compound  space group  system  method  result
Ga15IrSe40  P1, #1  -  r2SCAN+rVV10  bulk modulus B 19 GPa
Nb3AlC2  P6_3/mmc, #194  isolated Cd solute atom  r2SCAN meta-GGA  heat of solution of cadmium on the aluminum sublattice 0.52 eV; enthalpy of solution of Cd substituting for Al at the solubility limit 0.52 eV; misfit volume of substitutional cadmium on the aluminum sublattice 4.8 Å3